| compound | space group | system | method | remark | result |
|---|---|---|---|---|---|
| tetragonal ZnAl | P4/nmm | neutral Zn antisite on the Al site (Zn_{Al}), Zn-rich limit, 32-atom supercell | LDA | doubtful: it includes the strain energy of another functional's geometry | formation energy E_f 0.14 eV |
| Zr3Ga5 | Cmcm | (110) surface, 11.0 Å film | HSE06 | doubtful: it includes the strain energy of another functional's geometry | surface energy σ 1.72 J/m² |
| monoclinic Cd₅Zn₂Se₇ | Cm | - | HISS | - | theoretical max. energy gap near EF 1.986 eV; theoretical energy of the lowest unoccupied state relative to the highest occupied state 1.986 eV |
| (100) tetragonal MnFeAl₂ surface | I4̄m2 | thickness t = 3.6 Å | TASK | - | electronic DOS in a window of about ±0.2 eV centered on the Fermi energy 0.421 states/eV per atom; spin polarization near the Fermi level -0.81 %; largest on-site spin moment 3.722 μ_B |
| LaIrGe₂ | - | (001)-oriented slab, ~9 Å thick, outermost Ir replaced by Ni | BEEF-vdW | - | electronic DOS in a window of about ±0.2 eV centered on the Fermi energy 0.549 states/eV per atom |
| monoclinic ZrTi₃Co₄Ge₄ | Cm | - | r2SCAN | - | enthalpy of formation -0.53 eV atom⁻¹ |
| trigonal BaY₂S₃ | P3̄m1 | Br dopant on a S site (Br_{S}) (next to 3 Ba and 3 Y), x_Br = 16.7% | r2SCAN+D3(BJ) | - | electronic DOS in a window of about ±0.4 eV centered on the Fermi energy 0.426 states/eV per atom |
| (112̄0) hexagonal KYO₂ surface | P6₃/mmc | thickness t = 6.9 Å | N12-SX | - | theoretical band gap 2.86 eV |
| (101̄0) hexagonal Hf₂CrB₆ surface | P6/mmm | thickness t = 4.6 Å | SevenNet-0 (machine-learned potential) | - | surface energy σ 2.84 J/m² |
| (110) tetragonal W₂IrPt surface | P4/mmm | thickness t = 5.8 Å | HSE12s | doubtful: it includes the strain energy of another functional's geometry | surface energy σ 3.60 J/m² |
| La4RhO7 | C2/m | neutral H interstitial, 36-atom cell | HISS | - | electronic DOS in a window of about ±0.4 eV centered on the Fermi energy 0.055 states/eV per atom |
| SrTiO3 | R-3 | (11-20) surface, 8.0 Å film | r2SCAN | - | surface energy σ 0.69 J/m² |